Computed values

otherwise H-terminated Si(110), reaction Si2Cl6(g) → Si2Cl5* + Cl* (dissociative adsorption) at two bonded surface atoms (bare Si and bare Si), 1.25 nm² cell; transition-state theory on rev-vdW-DF2//r2SCAN+rVV10 (remark: r2SCAN+rVV10 missed its lab check on barriers); log10 k for the surface reaction of the adsorbed reactant (k in s⁻¹, 800 °C) 10.7; log10 k for the surface reaction of the adsorbed reactant (k in s⁻¹, 1000 °C) 10.9